We ran DFT-r2SCAN on Na₃LiNp₂S₆ (space group C2/m, no. 12) and found that its hole mass (along b) is 7.3 m_e, its hole mass (at 5° from [10−1]) is 17 m_e and its hole mass (at 4° from [101]) is 29 m_e.
We ran r2SCAN shifted to the HSE06 gap on LaTiTa₃O₁₁ (space group C2, no. 5) and found that its refractive index at long wavelengths is 2.15, its electronic permittivity is 4.61, its refractive index at 589 nm is 2.21, its birefringence at long wavelengths is 0.062, its birefringence at 589 nm is 0.070 and its Abbe number is 27.
When Mn₁₇S₁₈ (space group R3̄m, no. 166) is calculated with DFT-r2SCAN, the mean Bader basin volume (Mn) is 10.8 Å³ and the mean Bader basin volume (S) is 23.1 Å³.
We ran r2SCAN+U on Sr₂NiNbO₆ (space group C2/m, no. 12) and found that its plasma frequency is 2.69 eV, its rms Fermi velocity is 4.95 ×10⁵ m/s, its resistivity times mean free path is 34.5 ×10⁻¹⁶ Ω m² and its spin polarisation of current is 100 %.
We ran DFT-r2SCAN on Ti₂Sn (space group P6₃/mmc, no. 194) and found that its elastic constant (C11) is 224 GPa, its elastic constant (C12) is 103 GPa, its elastic constant (C13) is 44.6 GPa, its elastic constant (C33) is 262 GPa and its elastic constant (C44) is 56.5 GPa.
We ran r2SCAN+rVV10 on C₇H₄NO₄Rh (space group P2₁/c, no. 14) and found that its energy of formation is -0.3 eV/atom.
We ran r2SCAN+rVV10 on Cs₆BrF₅ (space group C2/m, no. 12) and found that its electron mass (at 11° from [10−1]) is 0.41 m_e, its electron mass (along b) is 0.42 m_e and its electron mass (at 10° from [101]) is 0.43 m_e.
We ran r2SCAN+U on MnTi(PO₄)₂ (space group R3, no. 146) and found that its mean Bader basin volume (Mn) is 10.9 Å³, its mean Bader basin volume (Ti) is 6.8 Å³, its mean Bader basin volume (P) is 2.8 Å³ and its mean Bader basin volume (O) is 15.5 Å³.